First-principles data

short-circuited SrMoO<sub>3</sub>/PbTiO<sub>3</sub>/SrMoO<sub>3</sub> (001) capacitor with a tetragonal P4mm film and MoO<sub>2</sub>-terminated electrodes, 17 cation planes thick, ending in PbO, cubic perovskite SrMoO3 strained to fit the film, abrupt single-domain model, planes counted from the interface that the polarization points away from / r²SCAN+rVV10 (remark: not checked against measurements) / out-of-plane polar displacement of cations relative to anions in cation layer 1 0.38 Å / out-of-plane polar displacement of cations relative to anions in cation layer 2 0.25 Å / out-of-plane polar displacement of cations relative to anions in cation layer 3 0.36 Å / out-of-plane polar displacement of cations relative to anions in cation layer 4 0.27 Å / out-of-plane polar displacement of cations relative to anions in cation layer 5 0.35 Å / out-of-plane polar displacement of cations relative to anions in cation layer 6 0.27 Å
a shorted capacitor of wurtzite AlN (0001) between RuAl(110) electrodes, 8 cation planes thick, CsCl-type RuAl strained to fit the film, abrupt single-domain model, planes counted from the interface that the polarization points away from / r²SCAN+rVV10 (remark: not checked against measurements; the electrode is strained by up to 6.2%; an electrode reconstructed) / out-of-plane polar displacement of cations relative to anions in cation layer 1 0.58 Å / out-of-plane polar displacement of cations relative to anions in cation layer 2 0.59 Å / out-of-plane polar displacement of cations relative to anions in cation layer 3 0.59 Å / out-of-plane polar displacement of cations relative to anions in cation layer 4 0.59 Å / out-of-plane polar displacement of cations relative to anions in cation layer 5 0.59 Å / out-of-plane polar displacement of cations relative to anions in cation layer 6 0.59 Å
a shorted capacitor of polar (Pca21) Hf0.5Zr0.5O2 (111) between Ru(0001) electrodes, 6 cation planes thick, ordered alloy, hcp Ru strained to fit the film, abrupt single-domain model, polarization counted from cubic fluorite, with 1/2 N added for each outermost cation at its top interface, polarized away from the top interface, planes counted from the interface that the polarization points away from / r²SCAN+rVV10 (remark: not checked against measurements) / out-of-plane polar displacement of cations relative to anions in cation layer 1 0.17 Å / out-of-plane polar displacement of cations relative to anions in cation layer 2 0.16 Å / out-of-plane polar displacement of cations relative to anions in cation layer 3 0.17 Å / out-of-plane polar displacement of cations relative to anions in cation layer 4 0.17 Å / out-of-plane polar displacement of cations relative to anions in cation layer 5 0.16 Å / out-of-plane polar displacement of cations relative to anions in cation layer 6 0.21 Å
short-circuited SrRuO<sub>3</sub>/BaTiO<sub>3</sub>/SrRuO<sub>3</sub> (001) capacitor with a tetragonal P4mm film and SrO-terminated electrodes, film: 17 cation layers, termination: TiO<sub>2</sub>, biaxial strain: -2.2%, electrodes: SrRuO<sub>3</sub> (cubic perovskite) strained to the film, model: abrupt single-domain, layer order: interface to interface in the direction of P / r²SCAN+rVV10 (remark: not checked against measurements) / out-of-plane polar displacement of cations relative to anions in cation layer 1 0.15 Å / out-of-plane polar displacement of cations relative to anions in cation layer 2 0.15 Å / out-of-plane polar displacement of cations relative to anions in cation layer 3 0.15 Å / out-of-plane polar displacement of cations relative to anions in cation layer 4 0.14 Å / out-of-plane polar displacement of cations relative to anions in cation layer 5 0.16 Å / out-of-plane polar displacement of cations relative to anions in cation layer 6 0.14 Å
TiC(001)/P4mm-KNbO<sub>3</sub>(001)/TiC(001) capacitor under short-circuit boundary conditions, 17 cation planes thick, ending in NbO2, rock-salt TiC strained to fit the film, abrupt single-domain model, planes counted from the interface that the polarization points away from / r²SCAN+rVV10 (remark: not checked against measurements; the electrode is strained by up to 8.1%) / out-of-plane polar displacement of cations relative to anions in cation layer 1 0.16 Å / out-of-plane polar displacement of cations relative to anions in cation layer 2 0.09 Å / out-of-plane polar displacement of cations relative to anions in cation layer 3 0.14 Å / out-of-plane polar displacement of cations relative to anions in cation layer 4 0.09 Å / out-of-plane polar displacement of cations relative to anions in cation layer 5 0.14 Å / out-of-plane polar displacement of cations relative to anions in cation layer 6 0.08 Å
MFM capacitor at 0 V (ferroelectric: tetragonal P4mm BaTiO<sub>3</sub> (001), both electrodes: Ir (001)), 16 cation planes thick, ending in TiO2 below and BaO above, fcc Ir strained to fit the film, abrupt single-domain model, polarized toward the top interface, planes counted from the interface that the polarization points away from / r²SCAN+rVV10 (remark: not checked against measurements) / out-of-plane polar displacement of cations relative to anions in cation layer 1 0.06 Å / out-of-plane polar displacement of cations relative to anions in cation layer 2 0.18 Å / out-of-plane polar displacement of cations relative to anions in cation layer 3 0.16 Å / out-of-plane polar displacement of cations relative to anions in cation layer 4 0.16 Å / out-of-plane polar displacement of cations relative to anions in cation layer 5 0.16 Å / out-of-plane polar displacement of cations relative to anions in cation layer 6 0.15 Å
wurtzite Al<sub>0.67</sub>Sc<sub>0.33</sub>N(0001) film sandwiched between two Pt(111) electrodes under short-circuit boundary conditions, 8 cation planes thick, ordered alloy with zigzag chains of the rarer cation, fcc Pt strained to fit the film, abrupt single-domain model, with 1/3 H added for each outermost cation at its top interface, polarized away from the top interface, planes counted from the interface that the polarization points away from / r²SCAN+rVV10 (remark: not checked against measurements) / out-of-plane polar displacement of cations relative to anions in cation layer 1 0.41 Å / out-of-plane polar displacement of cations relative to anions in cation layer 2 0.51 Å / out-of-plane polar displacement of cations relative to anions in cation layer 3 0.52 Å / out-of-plane polar displacement of cations relative to anions in cation layer 4 0.51 Å / out-of-plane polar displacement of cations relative to anions in cation layer 5 0.51 Å / out-of-plane polar displacement of cations relative to anions in cation layer 6 0.51 Å
a shorted capacitor of tetragonal (P4mm) BaTiO3 (001) between Rh-ended RhAl(001) electrodes, 16 cation planes thick, ending in TiO2 below and BaO above, CsCl-type RhAl strained to fit the film, abrupt single-domain model, polarized toward the top interface, planes counted from the interface that the polarization points away from / r²SCAN+rVV10 (remark: not checked against measurements; the electrode is strained by up to 5.7%) / out-of-plane polar displacement of cations relative to anions in cation layer 1 0.11 Å / out-of-plane polar displacement of cations relative to anions in cation layer 2 0.12 Å / out-of-plane polar displacement of cations relative to anions in cation layer 3 0.15 Å / out-of-plane polar displacement of cations relative to anions in cation layer 4 0.13 Å / out-of-plane polar displacement of cations relative to anions in cation layer 5 0.15 Å / out-of-plane polar displacement of cations relative to anions in cation layer 6 0.13 Å
zero-bias junction of w-Al<sub>0.67</sub>Sc<sub>0.33</sub>N(0001) with Ti-terminated TiN(111) on both sides, 8 cation planes thick, ordered alloy with zigzag chains of the rarer cation, rock-salt TiN strained to fit the film, abrupt single-domain model, with 2/3 N added for each outermost cation at its top interface, polarized away from the top interface, planes counted from the interface that the polarization points away from / r²SCAN+rVV10 (remark: not checked against measurements; the electrode is strained by up to 5.6%; an electrode reconstructed) / out-of-plane polar displacement of cations relative to anions in cation layer 1 0.50 Å / out-of-plane polar displacement of cations relative to anions in cation layer 2 0.50 Å / out-of-plane polar displacement of cations relative to anions in cation layer 3 0.51 Å / out-of-plane polar displacement of cations relative to anions in cation layer 4 0.51 Å / out-of-plane polar displacement of cations relative to anions in cation layer 5 0.50 Å / out-of-plane polar displacement of cations relative to anions in cation layer 6 0.50 Å
wurtzite Al<sub>0.67</sub>Sc<sub>0.33</sub>N(0001) film sandwiched between two Al(111) electrodes under short-circuit boundary conditions, 8 cation planes thick, ordered alloy with zigzag chains of the rarer cation, fcc Al strained to fit the film, abrupt single-domain model, with 2/3 N added for each outermost cation at its top interface, polarized away from the top interface, planes counted from the interface that the polarization points away from / r²SCAN+rVV10 (remark: not checked against measurements; an electrode reconstructed) / out-of-plane polar displacement of cations relative to anions in cation layer 1 0.51 Å / out-of-plane polar displacement of cations relative to anions in cation layer 2 0.51 Å / out-of-plane polar displacement of cations relative to anions in cation layer 3 0.51 Å / out-of-plane polar displacement of cations relative to anions in cation layer 4 0.51 Å / out-of-plane polar displacement of cations relative to anions in cation layer 5 0.51 Å / out-of-plane polar displacement of cations relative to anions in cation layer 6 0.50 Å
wurtzite Al<sub>0.67</sub>Sc<sub>0.33</sub>N(0001) film sandwiched between two Rh(110) electrodes under short-circuit boundary conditions, fcc rhodium constrained to the film's in-plane cell, ordered alloy 8 cationic layers thick with minority cations along zigzag chains, one domain, sharp interfaces, polarization directed away from the electrode next to the first layer / r²SCAN+rVV10 (remark: not checked against measurements; the electrode is strained by up to 5.0%) / out-of-plane polar displacement of cations relative to anions in cation layer 1 0.42 Å / out-of-plane polar displacement of cations relative to anions in cation layer 2 0.47 Å / out-of-plane polar displacement of cations relative to anions in cation layer 3 0.47 Å / out-of-plane polar displacement of cations relative to anions in cation layer 4 0.47 Å / out-of-plane polar displacement of cations relative to anions in cation layer 5 0.47 Å / out-of-plane polar displacement of cations relative to anions in cation layer 6 0.47 Å
zero-bias junction of w-AlN(0001) with Ni-terminated NiAl(001) on both sides, ferroelectric thickness 8 cation layers, mismatch strain applied to CsCl-type NiAl, abrupt junctions, one domain, layer 1 next to the electrode that P points away from / r²SCAN+rVV10 (remark: not checked against measurements; the electrode is strained by up to 6.0%) / out-of-plane polar displacement of cations relative to anions in cation layer 1 0.55 Å / out-of-plane polar displacement of cations relative to anions in cation layer 2 0.58 Å / out-of-plane polar displacement of cations relative to anions in cation layer 3 0.58 Å / out-of-plane polar displacement of cations relative to anions in cation layer 4 0.58 Å / out-of-plane polar displacement of cations relative to anions in cation layer 5 0.58 Å / out-of-plane polar displacement of cations relative to anions in cation layer 6 0.58 Å